Within transition-state theory on r²SCAN+rVV10 with PBEsol's prefactor, a single Cu adatom at a close-packed step, with Ru in every second site of its edge, of Cu(100) (remark: this method missed its lab check on barriers; the added element's arrangement is assumed) is found to have a hop frequency per pathway on the terrace at 25 °C of 140 s⁻¹, a hop frequency per pathway on the terrace at 100 °C of 17000 s⁻¹, a hop frequency per pathway on the terrace at 250 °C of 4.2e+06 s⁻¹ and a hop frequency per pathway on the terrace at 400 °C of 9e+07 s⁻¹.
Within transition-state theory on r²SCAN+rVV10 with PBEsol's prefactor, a single Co adatom at a B step (with a triangular microfacet) of Pt(111) (remark: this method missed its lab check on barriers; the slab's magnetism may be an artefact) is found to have a hop frequency per pathway on the terrace at 25 °C of 9.7e+08 s⁻¹, a hop frequency per pathway on the terrace at 100 °C of 4.9e+09 s⁻¹, a hop frequency per pathway on the terrace at 250 °C of 3.1e+10 s⁻¹ and a hop frequency per pathway on the terrace at 400 °C of 8.8e+10 s⁻¹.
Cu/Al(100), single adatom at a close-packed step was studied in transition-state theory on PBEsol with r²SCAN+rVV10's prefactor (remark: the same calculation in r2SCAN+rVV10 missed its lab check on barriers), where its hop frequency per pathway on the terrace at 25 °C equals 2.7e-05 s⁻¹, its hop frequency per pathway on the terrace at 100 °C equals 0.079 s⁻¹, its hop frequency per pathway on the terrace at 250 °C equals 700 s⁻¹ and its hop frequency per pathway on the terrace at 400 °C equals 110000 s⁻¹.
a single Ag adatom at a B-type step on Ag(111) was studied in transition-state theory on r²SCAN+rVV10 (remark: this method missed its lab check on barriers; only a scale, as the barrier is under 3 kT), where its hop frequency per pathway on the terrace at 25 °C equals 1.5e+11 s⁻¹, its hop frequency per pathway on the terrace at 100 °C equals 2.3e+11 s⁻¹, its hop frequency per pathway on the terrace at 250 °C equals 3.8e+11 s⁻¹ and its hop frequency per pathway on the terrace at 400 °C equals 5e+11 s⁻¹.
one adsorbed ruthenium atom at a step with a triangular microfacet (B type) on the (111) surface of rhodium was studied in transition-state theory on PBEsol (remark: the same calculation in r2SCAN+rVV10 missed its lab check on barriers; the adatom is metastable, as it's lower once it enters or rearranges the surface; functionals disagree on its spin), where its hop frequency per pathway on the terrace at 25 °C equals 1.5e+08 s⁻¹, its hop frequency per pathway on the terrace at 100 °C equals 1.1e+09 s⁻¹, its hop frequency per pathway on the terrace at 250 °C equals 1e+10 s⁻¹ and its hop frequency per pathway on the terrace at 400 °C equals 3.5e+10 s⁻¹.
one adsorbed Ir atom at an A-type step (square microfacet) of Ir(111) with an alternating Ir–Ni step edge was studied in transition-state theory on PBEsol (remark: the same calculation in r2SCAN+rVV10 missed its lab check on barriers; the adatom is metastable, as it's lower once it enters or rearranges the surface; the added element's arrangement is assumed), where its hop frequency per pathway on the terrace at 25 °C equals 1300 s⁻¹, its hop frequency per pathway on the terrace at 100 °C equals 97000 s⁻¹, its hop frequency per pathway on the terrace at 250 °C equals 1.4e+07 s⁻¹ and its hop frequency per pathway on the terrace at 400 °C equals 2.2e+08 s⁻¹.
Within transition-state theory on r²SCAN+rVV10 with PBEsol's prefactor, Mo/Mo(110), single adatom at a close-packed step with alternating Mo and Ni edge atoms (remark: this method missed its lab check on barriers; the adatom is metastable, as it's lower once it enters or rearranges the surface; the slab's magnetism may be an artefact; the added element's arrangement is assumed) is found to have a hop frequency per pathway on the terrace at 25 °C of 17 s⁻¹, a hop frequency per pathway on the terrace at 100 °C of 2900 s⁻¹, a hop frequency per pathway on the terrace at 250 °C of 1e+06 s⁻¹ and a hop frequency per pathway on the terrace at 400 °C of 2.6e+07 s⁻¹.
a homoepitaxial Ru adatom at the A step of Ru(0001) (square microfacet, Bi in every third edge site) was studied in transition-state theory on r²SCAN+rVV10 with PBEsol's prefactor (remark: this method missed its lab check on barriers; the adatom is metastable, as it's lower once it enters or rearranges the surface; functionals disagree on its spin; the slab's magnetism may be an artefact; the added element's arrangement is assumed), where its hop frequency per pathway on the terrace at 25 °C equals 6700 s⁻¹, its hop frequency per pathway on the terrace at 100 °C equals 370000 s⁻¹, its hop frequency per pathway on the terrace at 250 °C equals 3.6e+07 s⁻¹ and its hop frequency per pathway on the terrace at 400 °C equals 4.5e+08 s⁻¹.
Within transition-state theory on r²SCAN+rVV10 with RPBE's prefactor, a single Ru adatom at a close-packed step of fcc Co(100) (remark: this method missed its lab check on barriers; the adatom is metastable, as it's lower once it enters or rearranges the surface) is found to have a hop frequency per pathway on the terrace at 25 °C of 0.25 s⁻¹, a hop frequency per pathway on the terrace at 100 °C of 100 s⁻¹, a hop frequency per pathway on the terrace at 250 °C of 100000 s⁻¹ and a hop frequency per pathway on the terrace at 400 °C of 4.5e+06 s⁻¹.
Cu/Ta(110), single adatom at a close-packed step was studied in transition-state theory on r²SCAN+rVV10 with PBEsol's prefactor (remark: this method missed its lab check on barriers; the program warned about an electronic state; the slab's magnetism may be an artefact), where its hop frequency per pathway on the terrace at 25 °C equals 3e+06 s⁻¹, its hop frequency per pathway on the terrace at 100 °C equals 4.1e+07 s⁻¹, its hop frequency per pathway on the terrace at 250 °C equals 8e+08 s⁻¹ and its hop frequency per pathway on the terrace at 400 °C equals 4.2e+09 s⁻¹.
Within transition-state theory on r²SCAN+rVV10 with RPBE's prefactor, a lone Cu adatom at a square-microfaceted A step on Ni(111) (remark: this method missed its lab check on barriers) is found to have a hop frequency per pathway on the terrace at 25 °C of 6.2e+10 s⁻¹.